DFT results

| formula | space group | theory | result |
|---|---|---|---|
| tetragonal Ti<sub>2</sub>WZr | P4/mmm, No. 123 | DFT-r2SCAN | states at Fermi level with spin-orbit coupling 1.60 per eV per atom; cohesive energy with spin-orbit coupling 5.54 eV/atom |
| trigonal N<sub>4</sub>Y<sub>3</sub>Zr<sub>2</sub> | P-3m1, No. 164 | r²SCAN+rVV10 | wavelength (dip in reflectance) 390 nm; reflectance (dip in reflectance) 14 % |
| tetragonal BiLaO<sub>2</sub>Te | I4mm, No. 107 | r²SCAN shifted to the HSE06 gap+SOC | theoretical onset above band gap 0.24 eV; onset of direct absorption at 10 per μm 1.63 eV; direct absorption at 589 nm 14 per μm; efficiency of an ideal solar cell 0.5 μm thick by direct absorption 24.5 % |
| HfNbMnCo | F-43m | DFT-r2SCAN | permittivity at 633 nm (ε1) 8.0; permittivity at 633 nm (ε2) 27 |
| tetragonal Ba<sub>6</sub>CaMg | I4/mmm, No. 139 | DFT-r2SCAN | nearest neighbours (Ba–Ca) 3.94 Å; nearest neighbours (Ba–Mg) 3.94 Å; nearest neighbours (Ba–Ba) 4.48 Å |
| orthorhombic Cl<sub>2</sub>K<sub>5</sub>NbO<sub>4</sub> | Amm2, No. 38 | DFT-r2SCAN | electron density of states mass 0.59 m_e; effective density of conduction states at 300 K 1.1e+19 per cm³; distance to the next conduction band 1.28 eV; hole mass 4.7 m_e; hole density of states mass 8.4 m_e; effective density of valence states at 300 K 6.1e+20 per cm³ |
| orthorhombic Ba<sub>3</sub>Ga<sub>2</sub>GeSn | Imm2, No. 44 | DFT-r2SCAN | elastic constant (C11) 78.7 GPa; elastic constant (C12) 16.0 GPa; elastic constant (C13) 17.0 GPa; elastic constant (C22) 66.2 GPa; elastic constant (C23) 20.6 GPa; elastic constant (C33) 62.5 GPa |
| C6H10S2 | P21/c | r²SCAN+rVV10 | electron density of states mass 6.2 m_e; effective density of conduction states at 300 K 3.9e+20 per cm³; distance to the next conduction band 0.00 eV; hole mass 1.9 m_e; hole density of states mass 2.2 m_e; effective density of valence states at 300 K 8.3e+19 per cm³ |